First-principles data

With DFT (r2SCAN), we obtain for an O atom (bonded to 2 Ga and 1 Zn; 2.64 Å from the defect) at interstitial H (charge -1; as a hydroxyl; nearest metals Zn at 2.5 Å, Ga at 2.7 Å, In at 2.9 Å, Ga at 3.3 Å and Ga at 3.6 Å) in amorphous InGaZnO4 of low density (5.24 g/cm³) (remark: not checked against measurements; a learned potential made the glass; metals trap two of the electrons, and in HSE06 such forms are almost never as stable as charge +1; includes a lasting rearrangement of the glass; without the cell's charged background, about 0.2 eV higher per unit of positive charge; with the core hole its sign may differ) an initial-state chemical shift of the O 1s binding energy from its mean in the defect-free film of -0.01 eV and an O 1s binding energy shift without final-state effects, relative to the same atom in the absence of the defect of -0.06 eV.
With DFT (r2SCAN), we obtain for an O atom (bonded to 4 In; 3.16 Å from the defect) at an O vacancy holding one H (charge +1; as H on metal; the missing O was bonded to 4 In; nearest metals In at 2.2 Å, In at 2.2 Å, In at 2.4 Å, In at 2.6 Å and In at 3.6 Å) in non-crystalline In2O3 (remark: not checked against measurements; a learned potential made the glass; includes a lasting rearrangement of the glass; without the cell's charged background, about 0.2 eV higher per unit of positive charge; with the core hole its sign may differ) an initial-state chemical shift of the O 1s binding energy from its mean in the defect-free film of 0.30 eV and an O 1s binding energy shift without final-state effects, relative to the same atom in the absence of the defect of 0.00 eV.
With DFT (r2SCAN), we obtain for an O atom (bonded to 3 In and 1 Zn; 3.18 Å from the defect) at an O vacancy (charge +2; the missing O was bonded to 1 In and 3 Zn; nearest metals Zn at 2.0 Å, In at 2.3 Å, Zn at 2.4 Å, Zn at 2.5 Å and In at 3.6 Å) in amorphous In-Ga-Zn-O (In:Ga:Zn = 5:1:6) (remark: not checked against measurements; a learned potential made the glass; without the cell's charged background, about 0.2 eV higher per unit of positive charge; with the core hole its sign may differ) an initial-state chemical shift of the O 1s binding energy from its mean in the defect-free film of 0.49 eV and an O 1s binding energy shift without final-state effects, relative to the same atom in the absence of the defect of 0.09 eV.
With DFT (r2SCAN), we obtain for an O atom (bonded to 2 Ga and 1 Zn; 3.11 Å from the defect) at interstitial H (charge -1; as H on metal; nearest metals Zn at 1.6 Å, Zn at 1.7 Å, Zn at 2.9 Å, Ga at 3.0 Å and Zn at 3.2 Å) in gallium zinc oxide (amorphous, 1 Ga per 2 Zn) (remark: not checked against measurements; a learned potential made the glass; usually not the lowest form at this charge; without the cell's charged background, about 0.2 eV higher per unit of positive charge; with the core hole its sign may differ) an initial-state chemical shift of the O 1s binding energy from its mean in the defect-free film of -0.23 eV and an O 1s binding energy shift without final-state effects, relative to the same atom in the absence of the defect of 0.08 eV.
Calculations on an O atom (bonded to 2 In and 1 Ga; 3.12 Å from the defect) at an O vacancy holding one H (charge -1; as H on metal; the missing O was bonded to 1 In and 2 Ga; nearest metals Ga at 1.8 Å, Ga at 1.8 Å, In at 2.1 Å, Ga at 3.6 Å and Ga at 3.6 Å) in amorphous In-Ga-Zn-O (In:Ga:Zn = 2:3:1) with DFT (r2SCAN) (remark: not checked against measurements; a learned potential made the glass; it may ionize in a larger cell; metals trap two of the electrons, and in HSE06 such forms are almost never as stable as charge +1; without the cell's charged background, about 0.2 eV higher per unit of positive charge; with the core hole its sign may differ) yield an initial-state chemical shift of the O 1s binding energy from its mean in the defect-free film of -0.21 eV and an O 1s binding energy shift without final-state effects, relative to the same atom in the absence of the defect of -0.05 eV.
Calculations on an O atom (bonded to 1 In, 1 Ga and 2 Zn; 3.07 Å from the defect) at interstitial H (charge -1; as H on metal; nearest metals Zn at 1.6 Å, Zn at 1.7 Å, In at 2.6 Å, Ga at 2.9 Å and Zn at 3.2 Å) in amorphous In-Ga-Zn-O (In:Ga:Zn = 2:1:1) with DFT (r2SCAN) (remark: not checked against measurements; a learned potential made the glass; usually not the lowest form at this charge; includes a lasting rearrangement of the glass; without the cell's charged background, about 0.2 eV higher per unit of positive charge; with the core hole its sign may differ) yield an initial-state chemical shift of the O 1s binding energy from its mean in the defect-free film of -0.02 eV and an O 1s binding energy shift without final-state effects, relative to the same atom in the absence of the defect of 0.32 eV.
With DFT (r2SCAN), we obtain for an O atom (neighbours In at 2.11 Å (which has 5 O), In at 2.12 Å (5 O), In at 2.13 Å (6 O), Zn at 2.15 Å (4 O); 2.58 Å from the defect) at an O vacancy holding one H (charge +1; as H on metal; the missing O was bonded to 3 In and 1 Zn; nearest metals Zn at 1.9 Å, In at 2.1 Å, In at 2.2 Å, In at 2.4 Å and In at 3.6 Å) in amorphous In-Ga-Zn oxide (In:Ga:Zn = 4:1:1) (remark: not checked against measurements; a learned potential made the glass; without the cell's charged background, about 0.2 eV higher per unit of positive charge; with the core hole its sign may differ) an initial-state chemical shift of the O 1s binding energy from its mean in the defect-free film of 0.61 eV and an O 1s binding energy shift without final-state effects, relative to the same atom in the absence of the defect of 0.43 eV.
With DFT (r2SCAN), we obtain for an O atom (bonded to 3 In and 1 Zn; 3.48 Å from the defect) at interstitial H (charge +1; as a hydroxyl; nearest metals Zn at 2.4 Å, Zn at 2.6 Å, In at 2.6 Å, In at 2.8 Å and In at 3.0 Å) in indium zinc oxide (amorphous, 1 In per 1 Zn) (remark: not checked against measurements; a learned potential made the glass; without the cell's charged background, about 0.2 eV higher per unit of positive charge; with the core hole its sign may differ) an initial-state chemical shift of the O 1s binding energy from its mean in the defect-free film of 0.20 eV and an O 1s binding energy shift without final-state effects, relative to the same atom in the absence of the defect of 0.07 eV.
With DFT (r2SCAN), we obtain for an O atom (bonded to 3 In; to 4 In without the defect; 3.07 Å from the defect) at an O vacancy (charge +2; the missing O was bonded to 3 In; nearest metals In at 2.0 Å, In at 2.3 Å, In at 2.7 Å, In at 3.2 Å and In at 3.3 Å) in indium zinc oxide (amorphous, 5 In per 1 Zn) (remark: not checked against measurements; a learned potential made the glass; without the cell's charged background, about 0.2 eV higher per unit of positive charge; with the core hole its sign may differ) an initial-state chemical shift of the O 1s binding energy from its mean in the defect-free film of -0.10 eV and an O 1s binding energy shift without final-state effects, relative to the same atom in the absence of the defect of -0.16 eV.
Calculations on an O atom (bonded to 3 In and 1 Zn; 2.69 Å from the defect) at an O vacancy holding two H (charge +2; as one H on metal and a hydroxyl; the missing O was bonded to 3 In and 1 Ga; nearest metals Ga at 1.8 Å, In at 2.3 Å, In at 2.3 Å, In at 2.3 Å and In at 3.5 Å) in amorphous In-Ga-Zn-O (In:Ga:Zn = 5:1:3) with DFT (r2SCAN) (remark: not checked against measurements; a learned potential made the glass; without the cell's charged background, about 0.2 eV higher per unit of positive charge; with the core hole its sign may differ) yield an initial-state chemical shift of the O 1s binding energy from its mean in the defect-free film of 0.37 eV and an O 1s binding energy shift without final-state effects, relative to the same atom in the absence of the defect of 0.53 eV.
With DFT (r2SCAN), we obtain for an O atom (bonded to 1 In and 3 Zn; 3.30 Å from the defect) at an O vacancy holding one H (charge +1; as H on metal; the missing O was bonded to 1 In, 1 Ga and 1 Zn; nearest metals In at 1.8 Å, Zn at 2.5 Å, Ga at 2.6 Å, In at 3.2 Å and Zn at 3.4 Å) in amorphous In-Ga-Zn oxide (In:Ga:Zn = 1:1:4) (remark: not checked against measurements; a learned potential made the glass; without the cell's charged background, about 0.2 eV higher per unit of positive charge; with the core hole its sign may differ) an initial-state chemical shift of the O 1s binding energy from its mean in the defect-free film of 0.49 eV and an O 1s binding energy shift without final-state effects, relative to the same atom in the absence of the defect of 0.17 eV.
With DFT (r2SCAN), we obtain for an O atom (bonded to 3 In and 1 Zn; to 2 In and 2 Zn without the defect; 2.79 Å from the defect) at an O vacancy holding one H (charge -1; as H on metal; the missing O was bonded to 1 In, 2 Ga and 1 Zn; nearest metals Ga at 1.3 Å, In at 1.7 Å, Zn at 2.7 Å, Ga at 3.1 Å and Zn at 3.3 Å) in amorphous In-Ga-Zn-O (In:Ga:Zn = 2:1:3) (remark: not checked against measurements; a learned potential made the glass; metals trap two of the electrons, and in HSE06 such forms are almost never as stable as charge +1; without the cell's charged background, about 0.2 eV higher per unit of positive charge; with the core hole its sign may differ) an initial-state chemical shift of the O 1s binding energy from its mean in the defect-free film of -0.25 eV and an O 1s binding energy shift without final-state effects, relative to the same atom in the absence of the defect of 0.11 eV.
Calculations on an O atom (bonded to 2 In and 2 Zn; 2.69 Å from the defect) at an O vacancy holding one H (charge -1; as H on metal; the missing O was bonded to 3 In and 1 Zn; nearest metals Zn at 1.7 Å, In at 2.1 Å, In at 2.4 Å, In at 2.5 Å and In at 3.5 Å) in amorphous In-Ga-Zn-O (In:Ga:Zn = 3:1:2) with DFT (r2SCAN) (remark: not checked against measurements; a learned potential made the glass; it may ionize in a larger cell; metals trap two of the electrons, and in HSE06 such forms are almost never as stable as charge +1; without the cell's charged background, about 0.2 eV higher per unit of positive charge; with the core hole its sign may differ) yield an initial-state chemical shift of the O 1s binding energy from its mean in the defect-free film of 0.49 eV and an O 1s binding energy shift without final-state effects, relative to the same atom in the absence of the defect of 0.02 eV.
Calculations on an O atom (bonded to 2 In and 1 Ga; 2.85 Å from the defect) at an O vacancy (charge 0; the missing O was bonded to 3 In and 1 Zn; nearest metals In at 1.8 Å, Zn at 1.8 Å, In at 2.5 Å, In at 3.1 Å and Zn at 3.6 Å) in amorphous In-Ga-Zn-O (In:Ga:Zn = 4:2:3) with DFT (r2SCAN) (remark: not checked against measurements; a learned potential made the glass; with the core hole its sign may differ) yield an initial-state chemical shift of the O 1s binding energy from its mean in the defect-free film of 0.14 eV and an O 1s binding energy shift without final-state effects, relative to the same atom in the absence of the defect of 0.16 eV.
Calculations on an O atom (bonded to 1 In, 1 Ga and 1 Zn; 3.07 Å from the defect) at interstitial H (charge -1; as a hydroxyl; nearest metals Ga at 2.7 Å, Zn at 2.7 Å, In at 2.9 Å, In at 2.9 Å and In at 3.1 Å) in amorphous In-Ga-Zn-O (In:Ga:Zn = 2:2:1) with DFT (r2SCAN) (remark: not checked against measurements; a learned potential made the glass; metals trap two of the electrons, and in HSE06 such forms are almost never as stable as charge +1; without the cell's charged background, about 0.2 eV higher per unit of positive charge; with the core hole its sign may differ) yield an initial-state chemical shift of the O 1s binding energy from its mean in the defect-free film of -0.10 eV and an O 1s binding energy shift without final-state effects, relative to the same atom in the absence of the defect of -0.15 eV.
With DFT (r2SCAN), we obtain for an O atom (bonded to 3 Ga; 2.80 Å from the defect) at an O vacancy (charge 0; the missing O was bonded to 1 In and 3 Ga; nearest metals Ga at 1.4 Å, Ga at 1.5 Å, Ga at 2.4 Å, In at 2.4 Å and Ga at 3.2 Å) in amorphous In-Ga-Zn-O (In:Ga:Zn = 1:3:2) (remark: not checked against measurements; a learned potential made the glass; with the core hole its sign may differ) an initial-state chemical shift of the O 1s binding energy from its mean in the defect-free film of 0.64 eV and an O 1s binding energy shift without final-state effects, relative to the same atom in the absence of the defect of -0.15 eV.